formula & space group & method & remark & result \\
\hline
Nd4Al2O9 & P21/c & r²SCAN & 4f moments left out & net spin moment 0.00 μ_B/atom \\
SmIrSb & Pnma, No. 62 & Meep, on r2SCAN+rVV10 & - & photomask dense-line image contrast 96.8 %; reticle-induced offset in best focus between two pitches 5.7 nm \\